Formula, Symmetry, Case, Theory, Remark, Result
Cu2AlTeSe2, "Cmc2_1, No. 36", -, vdW-DF2, -, density of states within about 0.4 eV of the Fermi level 0.550 states/eV per atom
AsSeCl, -, "neutral Cl monovacancy in a sheet, 36 atoms per supercell", PBEsol+D3(BJ), -, theoretical widest gap near the Fermi level 0.990 eV; theoretical gap between filled and empty levels 0.031 eV
VFePt2, Pmmn, "(100) surface, 8.6 Å film", r²SCAN, doubtful, magnetic moment 0.4 μB/atom
Cd3STe2, "P3m1, No. 156", "(11-20) face, thickness t = 4.4 Å", GGA-PBEsol, -, surface energy 0.2 J/m2
Ti6C3SO, "C2, No. 5", -, r²SCAN, -, formation energy -1.4 eV/atom
ScSbSe2Te, "P1, No. 1", "Cl on the Te site (next to 2 Sb and 1 Sc), 1 of 6 replaced", r2SCAN+D3(BJ), -, substitution energy -0.2 eV
MgBeC, "F-43m, No. 216", -, PBEsol+D3(BJ), doubtful: it includes the strain energy of another functional's geometry, energy of mixing from Mg2C and Be2C in the Fm-3m structure 216.8 meV/atom
Sc3Pd4Ag, "R-3m, No. 166", "W on the Sc site (8-fold site), 1 of 12 replaced", GGA-PBEsol, -, density of states within about 0.4 eV of the Fermi level 0.636 states/eV per atom
BaI4, "P-1, No. 2", "(100) face, thickness t = 11.5 Å", LDA, -, theoretical band gap 1.5 eV
LaAuGe, "P-6m2, No. 187", "(11-20) face, thickness t = 8.8 Å", r2SCAN+SOC, doubtful: it includes the strain energy of another functional's geometry, surface energy 1.2 J/m2
beta-dichromium nitride, -, -, r2SCAN+rVV10, -, density of states within about 0.4 eV of the Fermi level 1.017 states/eV per atom
YSc2Pd4Zn, "R-3m, No. 166", "In on the Zn site, 1 of 4 replaced", optB88-vdW, doubtful: it includes the strain energy of another functional's geometry, substitution energy 0.0 eV